With our DFT code (PBE), we obtain for the Pt3Sn/Rh(111) slab strained by +1.5% and held at 250 °C a minimum exchange energy with the second layer of 0.25 eV, a metal–CO stretching wavenumber at the top site of 479 1/cm, a desorption temperature (Td) of 314 K and a CO surface coverage of 0.019 ML. Calculations on Os3Au on Ru(0001) at a strain of −1%, a temperature of 300 °C and a pressure of 10000 Pa with our DFT code (PBE) yield a minimum exchange energy with the second layer of -0.32 eV, an energy barrier for the OH + H reaction of 0.92 eV and a log10(time to clean [s]) of 1.45. Calculations on platinum on the (0001) face of ruthenium (temperature 25 °C, pressure 100 Pa) with our DFT code (PBE) yield a minimum exchange energy with the second layer of 0.61 eV, an activation energy for O + H of 0.67 eV and an energy barrier for the OH + H reaction of 0.28 eV. Calculations on Os(0001) with a lattice strain of +2% (270 °C, 10000 Pa) with RPBE yield a minimum exchange energy with the second layer of 0.00 eV, an activation energy for O + H of 1.67 eV and an energy barrier for the OH + H reaction of 0.86 eV. Calculations on Cu(111) with a lattice strain of −1% (165 °C, 10000 Pa) with RPBE yield a minimum exchange energy with the second layer of 0.00 eV, an activation energy for O + H of 1.05 eV and an energy barrier for the OH + H reaction of 0.92 eV. Calculations on the Pt3Sn/Re(0001) slab strained by +2% and held at 250 °C with RPBE yield a minimum exchange energy with the second layer of 0.62 eV and an energy change upon adsorption of CO of -0.809 eV. With VASP (RPBE), we obtain for strained Pd/Pt(111) (+2%) at T = 50 °C a minimum exchange energy with the second layer of -0.04 eV, an energy change upon adsorption of CO of -1.55 eV, a metal–CO stretching wavenumber at the top site of 450 1/cm and a wavenumber of the C–O stretching vibration of CO adsorbed atop of 2062 1/cm. With VASP (RPBE), we obtain for Pt3In on Re-covered Os(0001) with an applied strain of +1.3% at 250 °C a minimum exchange energy with the second layer of 1.85 eV, an energy change upon adsorption of CO of -0.777 eV, a metal–CO stretching wavenumber at the top site of 443 1/cm and a wavenumber of the C–O stretching vibration of CO adsorbed atop of 2053 1/cm. With our DFT code (PBE), we obtain for Au3Ag-covered Ir(111) at P = 1000 Pa and T = 200 °C a minimum exchange energy with the second layer of 1.44 eV, an activation energy for O + H of 0.57 eV, an energy barrier for the OH + H reaction of 0.31 eV and a log10(time to clean [s]) of 3.13. Calculations on copper on the (111) face of nickel (temperature 250 °C, pressure 100 Pa) with our DFT code (PBE) yield a minimum exchange energy with the second layer of 0.28 eV, an activation energy for O + H of 1.16 eV and a log10(time to clean [s]) of -0.75. With our DFT code (PBE), we obtain for Pt(111) with a lattice strain of +2% (400 °C, 100 Pa) a minimum exchange energy with the second layer of 0.00 eV, an energy barrier for the OH + H reaction of 0.28 eV and a log10(time to clean [s]) of -3.92. Calculations on Pt/Rh(111) at +1% strain, 150 °C, 10000 Pa with our DFT code (PBE) yield a minimum exchange energy with the second layer of 0.29 eV, an activation energy for O + H of 0.80 eV, an energy barrier for the OH + H reaction of 0.21 eV and a log10(time to clean [s]) of -3.34. With VASP (RPBE), we obtain for Pd3Au on Pt-covered Au(111) with an applied strain of −2% at 250 °C a minimum exchange energy with the second layer of 0.02 eV, an energy change upon adsorption of CO of -1.73 eV, a metal–CO stretching wavenumber at the top site of 453 1/cm and a wavenumber of the C–O stretching vibration of CO adsorbed atop of 2064 1/cm. With VASP (RPBE), we obtain for Pt/Ir/Ru(0001), 25 °C, 10 Pa a minimum exchange energy with the second layer of 0.62 eV, an activation energy for O + H of 1.03 eV, an energy barrier for the OH + H reaction of 0.54 eV and a log10(time to clean [s]) of 4.68. Calculations on Pt3Sn on Ir-covered Pt(111) with an applied strain of −1% at 150 °C with our DFT code (PBE) yield a minimum exchange energy with the second layer of 0.54 eV, an energy change upon adsorption of CO of -1.23 eV and a wavenumber of the C–O stretching vibration of CO adsorbed atop of 2065 1/cm. With VASP (RPBE), we obtain for copper on the (0001) face of ruthenium (temperature 80 °C, pressure 100 Pa) a minimum exchange energy with the second layer of 1.32 eV, an activation energy for O + H of 1.01 eV and a log10(time to clean [s]) of 3.10.